r²SCAN predicts that Mg4O7Zn3 in R3m, rhombohedral has a mean electron mass of 0.37 electron masses.
PBEsol+SOC gives Na2LiCoH6 in P-3m1 a mean electron mass of 0.70 electron masses.
r²SCAN gives BiC3N6Y in Cm, monoclinic (remark: doubtful) a mean electron mass of 0.79 electron masses.
r2SCAN+rVV10 predicts that C9H5N in P-1, triclinic (biaxial ε∥ = +3%, (010) plane) (remark: doubtful: the cell may not be fully relaxed) has a mean electron mass of 2.02 electron masses.